{"compound": "aqueous conversion of [Ru(C2H7NO)2(H2O)2]³⁺ (octahedral, doublet, ligand bound by 2 alcohol OH and 2 amine N, protonated at coordinated alcohol O ×2) to [Ru(C2H7NO)2(H2O)4]³⁺ (octahedral, doublet, ligand bound by 2 amine N, protonated at alcohol O ×2)", "system": "balanced by liquid water; ligand, in any protonation state: ethanolamine", "method": "ωB97M-V/SMD//B3LYP-D4 with 12 explicit outer waters and a learned potential's vibrations", "remark": "not checked against measurements; unsure by about 10 kJ/mol; a structure keeps a stray imaginary mode", "standard Gibbs free energy change at 25 °C [kJ/mol]": 38.0}
{"compound": "aqueous conversion of [In(C2H5O7P2)(OH)(H2O)3]⁻ (octahedral, singlet, ligand bound by 2 phosphoryl O, protonated at alcohol O and phosphoryl O) to [In(C2H6O7P2)(OH)2(H2O)3]⁻ (pentagonal bipyramidal, singlet, ligand bound by 2 phosphoryl O, protonated at alcohol O and phosphoryl O ×2)", "system": "balanced by liquid water; ligand, in any protonation state: 1-hydroxyethane-1,1-diphosphonate", "method": "ωB97M-V/SMD//B3LYP-D4 with no outer waters", "remark": "not checked against measurements", "standard Gibbs free energy change at 25 °C [kJ/mol]": 35.3}
{"compound": "aqueous conversion of [Ba(C2H3O2)(H2O)7]⁺ (distorted dodecahedral, singlet, ligand bound by 1 carboxyl O) to [Ba(C2H3O2)(H2O)5]⁺ (pentagonal bipyramidal, singlet, ligand bound by 2 carboxyl O)", "system": "balanced by liquid water; ligand, in any protonation state: acetate", "method": "ωB97M-V/SMD//B3LYP-D4 with no outer waters", "remark": "not checked against measurements", "standard Gibbs free energy change at 25 °C [kJ/mol]": -5.1}
{"compound": "aqueous conversion of [CoCl2(H2O)4] (octahedral, quartet) to [CoCl2(H2O)3] (trigonal bipyramidal, quartet)", "system": "balancing H2O in the liquid state", "method": "ωB97M-V/SMD//B3LYP-D4 with no outer waters", "remark": "not checked against measurements", "standard Gibbs free energy change at 25 °C [kJ/mol]": -1.1}
{"compound": "aqueous conversion of [Ga(HCO3)(OH)(H2O)4]⁺ (octahedral, singlet, ligand bound by 1 O, protonated at O) to [Ga(CO3)(H2O)4]⁺ (octahedral, singlet, ligand bound by 2 O)", "system": "balanced by liquid water; ligand, in any protonation state: carbonate", "method": "LC-ωPBE-D3(BJ)/SMD//B3LYP-D4 with no outer waters", "remark": "not checked against measurements", "standard Gibbs free energy change at 25 °C [kJ/mol]": 8.3}
{"compound": "aqueous conversion of [ZrCl2(H2O)6]²⁺ (dodecahedral, singlet) to [ZrCl2(H2O)5]²⁺ (pentagonal bipyramidal, singlet)", "system": "balancing H2O in the liquid state", "method": "ωB97M-V/SMD//B3LYP-D4 with no outer waters", "remark": "not checked against measurements", "standard Gibbs free energy change at 25 °C [kJ/mol]": 4.7}
{"compound": "aqueous conversion of [ZnF(H2O)5]⁺ (octahedral, singlet) to [ZnF(H2O)3]⁺ (tetrahedral, singlet)", "system": "balancing H2O in the liquid state", "method": "ωB97M-V/SMD//B3LYP-D4 with no outer waters", "remark": "not checked against measurements", "standard Gibbs free energy change at 25 °C [kJ/mol]": 14.9}
{"compound": "aqueous conversion of [HfCl(OH)3(H2O)2] (distorted octahedral, singlet) to [HfCl(OH)3(H2O)3] (capped octahedral, singlet)", "system": "balancing H2O in the liquid state", "method": "LC-ωPBE-D3(BJ)/SMD//B3LYP-D4 with no outer waters", "remark": "not checked against measurements", "standard Gibbs free energy change at 25 °C [kJ/mol]": 31.3}
{"compound": "aqueous conversion of [Ca(C2H4O7P2)(H2O)4]²⁻ (octahedral, singlet, ligand bound by 2 phosphoryl O, protonated at alcohol O) to [Ca(C2H4O7P2)(H2O)5]²⁻ (pentagonal bipyramidal, singlet, ligand bound by 2 phosphoryl O, protonated at alcohol O)", "system": "balanced by liquid water; ligand, in any protonation state: 1-hydroxyethane-1,1-diphosphonate", "method": "ωB97M-V/SMD//B3LYP-D4 with 12 explicit outer waters and a learned potential's vibrations", "remark": "not checked against measurements; unsure by about 10 kJ/mol", "standard Gibbs free energy change at 25 °C [kJ/mol]": 4.0}
{"compound": "aqueous conversion of [Pb(OH)2(H2O)2] (distorted seesaw, singlet) to [Pb(OH)2(H2O)] (trigonal pyramidal, singlet)", "system": "balancing H2O in the liquid state", "method": "ωB97M-V/SMD//B3LYP-D4 with no outer waters", "remark": "not checked against measurements", "standard Gibbs free energy change at 25 °C [kJ/mol]": -6.3}
{"compound": "aqueous conversion of [In(C4H3O4)(OH)(H2O)4]⁺ (octahedral, singlet, ligand bound by 1 carboxyl O, protonated at carboxyl O) to [In(C4H3O4)(OH)(H2O)3]⁺ (octahedral, singlet, ligand bound by 2 carboxyl O, protonated at carboxyl O)", "system": "balanced by liquid water; ligand, in any protonation state: maleate", "method": "PBE0-D3(BJ)/SMD//B3LYP-D4 with no outer waters", "remark": "not checked against measurements", "standard Gibbs free energy change at 25 °C [kJ/mol]": 2.0}
{"compound": "aqueous conversion of [CuF2(H2O)4] (octahedral, doublet) to [CuF2(H2O)3] (square pyramidal, doublet)", "system": "balancing H2O in the liquid state", "method": "r2SCAN-D4/SMD//B3LYP-D4 with no outer waters", "remark": "not checked against measurements", "standard Gibbs free energy change at 25 °C [kJ/mol]": -4.5}